{"formula": "sinoite (Si₂N₂O)", "case": "nearest-neighbor P_Si–B_Si pair, charge -1, spin 1/2, about C1 symmetry, nucleus: O with 1 Si at 1.63 Å and 1 P at 1.65 Å, 1.65 Å from the atom with the most spin", "xc": "hybrid DFT (HSE06)", "remark": "this charge is never the stable one", "PAW-sphere p spin population of the atom [electrons]": 0.065}
{"formula": "zinc-blende Si₀.₅Ge₀.₅", "sg": "F4̄3m", "case": "Ir_Si defect, alloy with ordered site occupancy, spin-only moment 0 μ_B at charge state +1, 1 μ_B at charge state 0", "xc": "DFT (r2SCAN)", "remark": "this method missed its lab check", "E(+1/0) - E_VBM [eV]": 0.39, "E_CBM - E(+1/0) [eV]": 0.39}
{"formula": "Mo(C₆H₆)₂* dissociating to Mo(C₆H₆)* + C₆H₆* on Mo/Si-terminated tetragonal MoSi₂ (110)", "xc": "harmonic transition-state theory on RPBE//rev-vdW-DF2", "remark": "DFT didn't follow the whole path; the reactant is unbound in this method, so this means little", "log10 k_fwd (s⁻¹) at 200 °C": -6.8, "log10 k_fwd (s⁻¹) at 300 °C": -3.5, "log10 k_fwd (s⁻¹) at 400 °C": -1.1}
{"formula": "monoclinic HfO₂", "case": "nearest-neighbor F_O–Ba_Hf pair, charge 0, spin 1/2, on the O site with 3 Hf at a mean 2.08 Å, about C1 symmetry, nucleus: Hf with 8 O at 2.04 to 2.88 Å, 2.16 Å from the atom with the most spin", "xc": "DD-PBE0 on HSE06 geometries", "remark": "this charge is never the stable one", "Voronoi spin population of the atom [electrons]": -0.007}
{"formula": "isolated Mo atom on defective free-standing ML 1T-SnS₂ (one V_S, upper S sublayer)", "xc": "rev-vdW-DF2 on r2SCAN+rVV10 geometries", "remark": "the same calculation in r2SCAN+rVV10 missed its lab check; may not be converged", "energy at the through-sheet saddle point with respect to an adatom on the defect-free sheet [eV]": 0.72}
{"formula": "diffusion of the pair of substitutional Sb and a vacancy on Si sites along the coincidence interface of tetragonal MoSi2(110) with Si-terminated 3C-SiC(111)", "case": "domain-matched at 4:9 surface unit cells, 0.1° twist, SiC carrying strains of -2% and -2.3%", "xc": "RPBE", "remark": "the same calculation in r2SCAN missed its lab check; an idealized interface", "defect segregation energy with respect to bulk MoSi₂ (negative = bound) [eV]": -1.08}
{"formula": "a Ge dangling bond (backed by three O) with added O near the interface of GeO2 on Ge(001)", "case": "3.6 Å into the amorphous GeO2 from interface 2", "xc": "HISS", "remark": "one site in one model; the site was built around H, so may be tight; a lower structure may be missing; the passivant also bonds to other atoms; not checked against measurements", "energy required to remove the O atom to a free neutral atom at fixed defect charge +1 [eV]": 5.34, "E_bind (isolated O atom reference, EF = E_VBM(Ge), > 0 if bound) [eV]": 5.34}
{"formula": "bare Ru(0001) surface", "case": "band of the symmetric Ru-C stretch of CH bonded to two C and Ru (mixed with the skeletal bend at CH bonded to two C and Ru; one mode per cell) at the reacting site before the step C5H5* → C5H4* + H* (earlier: Cp is adsorbed alone), simulation cell of 1.0 nm²", "xc": "r2SCAN+rVV10", "d_avg of the bonds involved in the stretching mode [Å]": 2.282, "longitudinal interatomic force constant (Cartesian IFC) of the bond [eV/Å²]": 2.1, "contrib. of named motion to band [%]": 42}
{"formula": "Br-substituted hexagonal La₂O₃(0001), initially bare, with 3.3 O per nm² each swapped for 2 Br", "case": "reaction O(surface) + 2 HBr(g) → 2 Br(surface) + H2O(g), cell area 1.20 nm²", "xc": "rev-vdW-DF2//r2SCAN+rVV10", "remark": "not checked against measurements; a rebuilt layer, which a real surface needn't reach", "average reaction energy from zero to this coverage [eV]": -2.74, "average ΔE of reaction over the coverage range from 1.7 per nm² to the present coverage [eV]": -3.02}
{"formula": "SiHCl₃ + GeH₄ → SiH₂Cl₂ + GeH₃Cl ligand-exchange transition state in the gas phase", "case": "on the singlet potential energy surface", "xc": "ωB97X-D3(BJ)", "r_Ge–Cl (forming bond) [Å]": 2.56, "Mayer bond order of the incipient Ge···Cl bond": 0.43}
{"formula": "Hf₀.₇₅Zr₀.₂₅O₂ + 3.12 at.% Ba (cation basis), orthorhombic Pbca, antipolar, with 1.56% of O sites empty to balance the dopant charge", "case": "stress-free, Hf₂₃Zr₈BaO₆₃ SQS supercell, one configuration", "xc": "DFT-PBEsol", "remark": "not checked against measurements", "min(apc, bpc, cpc) [Å]": 5.003, "median of the three pseudocubic lattice parameters [Å]": 5.085, "length of the longest pseudocubic cell edge [Å]": 5.250}
{"formula": "bare GaN(10-10)", "case": "ordered monolayer of the carboxylic acid C12H24O2 (R-COOH → RCOO* + H*, R = undecyl, H* on a surface anion), 2.43 molecules per nm², 2 per cell", "xc": "r2SCAN+rVV10 on rev-vdW-DF2 geometries", "remark": "this kind of calculation missed its lab check; such changes were mostly too negative", "coating-induced work function change Δφ from the vacuum level shift under flat-band conditions [eV]": -1.04}
{"formula": "amorphous InZnO_x (In/Zn = 2/1)", "case": "In atom (bonded to 5 O; 3.72 Å from the defect) at an O vacancy holding two H (charge +2; as one H on metal and a hydroxyl; the missing O was bonded to 4 In; nearest metals In at 1.9 Å, In at 2.0 Å, In at 2.4 Å, In at 2.6 Å and In at 3.3 Å)", "xc": "DFT (r2SCAN)", "remark": "such values missed their lab check, which had only other elements; a learned potential made the glass; includes a lasting rearrangement of the glass", "¹¹⁵In NQCC (C_Q) [MHz]": -170, "asymmetry parameter η of the electric field gradient tensor": 0.53}
{"formula": "reaction Al(EtCp)* → Al* + (EtCp)* on Al-terminated NiAl(100)", "xc": "rev-vdW-DF2", "remark": "this method puts whole depositions too far uphill; an adsorbate's ring lies on the surface, and has nearly left its metal", "energy change of the surface reaction, each species adsorbed on its own [eV]": -1.07}
{"formula": "α-quartz SiO₂", "sg": "P3₂21", "case": "nearest-neighbor Naᵢ–Mg_Si pair, q = -1", "xc": "DFT (r2SCAN)", "remark": "such values missed their lab check", "O 1s XPS binding energy shift from the pristine host (initial-state approximation, one atom 1.6 Å away from the defect center) [eV]": -2.90, "O 1s XPS binding energy shift from the pristine host (initial-state approximation, one atom 1.7 Å away from the defect center) [eV]": -2.90, "O 1s XPS binding energy shift from the pristine host (initial-state approximation, one atom 1.9 Å away from the defect center) [eV]": -3.01, "Si 2p XPS binding energy shift from the pristine host (initial-state approximation, one atom 2.8 Å away from the defect center) [eV]": -1.57, "O 1s XPS binding energy shift from the pristine host (initial-state approximation, one atom 2.9 Å away from the defect center) [eV]": -0.73, "Si 2p XPS binding energy shift from the pristine host (initial-state approximation, one atom 2.9 Å away from the defect center) [eV]": -1.65}
{"formula": "cubic Y₂O₃", "case": "nearest-neighbor V_O–Si_Y pair, charge -3, on the Y site with 6 O at 2.25 to 2.33 Å, atom: Y with 5 O at 2.28 to 2.34 Å and 1 Si at 2.82 Å, 2.4 Å from the defect", "xc": "DFT (r2SCAN)", "Y Bader charge q (ground state) [e]": 2.05, "Bader charge difference Δq of Y (defective minus pristine crystal) [e]": -0.16}
{"formula": "W-doped Zn₂SnO₄ (P₄₁₂₂), 12.5% W_Zn, 3.1×10²¹ cm⁻³", "case": "dopants: neutral and periodic, site neighbors: 6 O, lattice: undoped r2SCAN, site symmetry: 2, SOC: off", "xc": "LAK on r2SCAN geometries", "remark": "the same calculation in HSE06 missed its lab check", "optical effective mass of electrons m*_opt [mₑ]": 0.627, "unscreened Drude plasma energy [eV]": 2.61}
{"formula": "O vacancy near the interface of orthorhombic HfO₂(100) on amorphous SiO₂", "case": "4.5 Å from interface 1 on the orthorhombic HfO₂ side, site coordinated by 3 Hf", "xc": "hybrid DFT (HSE06)", "remark": "one site in one model; this method missed its lab check", "U_eff (q = 0) [eV]": 1.28, "U_eff (q = -1) [eV]": -0.32}
{"formula": "the second intermediate in the aqueous cleavage of the Si-N bond of Si(NH2)(OH)2-NHSiH3 (a cluster model of silicon nitride) by H2PO4⁻", "case": "3 further explicit waters, etchant at 1 mol/L, associative path; at this point: adduct", "xc": "ωB97M-V/SMD//B3LYP-D4", "Si-N Wiberg bond order (bond to the leaving group)": 0.43, "q_IAO(central Si) [e]": 1.85, "q_IAO(leaving N) [e]": -0.95}
{"formula": "AlN", "case": "nearest-neighbor O_N–O_N pair, charge -1, spin 1/2, about C1 symmetry, nucleus: Al with 1 O at 1.80 Å, 2 N at 1.90 to 1.91 Å and 1 Al at 2.54 Å, 2.9 Å from the atom with the most spin", "xc": "DD-PBE0 on HSE06 geometries", "remark": "this charge is never the stable one", "aluminum-27 nuclear quadrupole coupling eQV_zz/h [MHz]": -3.44, "Voronoi spin population of the atom [electrons]": 0.162}
{"formula": "MgO", "case": "nearest-neighbor F_O–B_Mg pair, charge -1, C1 but nearly Cs symmetry, atom: the defect's B, with 1 O and 3 Mg as neighbours", "xc": "DFT (r2SCAN)", "maximum eigenvalue of the atom's 3×3 on-site Hessian block (all other atoms frozen) [eV/Å²]": 23.9, "middle eigenvalue of the on-site force-constant matrix with all other atoms held fixed [eV/Å²]": 9.05, "minimum principal value of the onsite force-constant tensor Φii (all other atoms clamped) [eV/Å²]": 7.37}
{"formula": "monoclinic ZrO₂", "case": "nearest-neighbor V_O–La_Zr pair, charge 0, spin 1/2, on the O site with 3 Zr at a mean 2.09 Å, about C1 symmetry, nucleus: O with 4 Zr at 2.16 to 2.31 Å, 5.65 Å from the atom with the most spin", "xc": "hybrid DFT (HSE06)", "smallest-magnitude principal value of the ¹⁷O hyperfine tensor [MHz]": -16.2, "intermediate-magnitude principal value of the ¹⁷O hyperfine tensor [MHz]": -16.3, "largest-magnitude principal value of the ¹⁷O hyperfine tensor [MHz]": -21.8, "core spin-polarisation contribution to A_iso(¹⁷O) [MHz]": 1.15}
{"formula": "Ta2N", "sg": "P-3m1", "case": "free-standing 0.49 nm thick (0001) film, 3 atomic layers, both faces Ta-terminated and cut 1.26 Å above the next N layer, 300 K, current along [11-20]", "xc": "PBEsol on rescaled r2SCAN geometries", "remark": "not checked against measurements", "ballistic electrical conductance per unit width with a rigid -0.2 eV shift of the Fermi level [G₀/nm]": 5.53, "ballistic electrical conductance per unit width with a rigid -0.1 eV shift of the Fermi level [G₀/nm]": 5.28, "ballistic electrical conductance per unit width with a rigid +0.1 eV shift of the Fermi level [G₀/nm]": 5.87, "ballistic electrical conductance per unit width with a rigid +0.2 eV shift of the Fermi level [G₀/nm]": 6.18}
{"formula": "(Mg, Si) co-doped layered hexagonal AlN with 16.7% Mg and 16.7% Si on the cation sites, layers held flat", "case": "epitaxial constraint: wurtzite-phase (0001), biaxial strain +1%, single quasirandom configuration, Al₃₂Mg₈Si₈N₄₈", "xc": "HSE06 on r2SCAN+rVV10 geometries", "remark": "not checked against measurements", "total energy relative to the wurtzite-structure film [meV per formula unit]": 364.2}